First-principles data

DFT (PBEsol) predicts that monoclinic NaLiAl2O4(010) surface [C2/m] (5.7 Å thick film) has an avg. NN distance rNN of 1.861 Å, a slab thickness between the outermost nuclei of 5.017 Å and a minimum distance between any two atoms of 1.751 Å.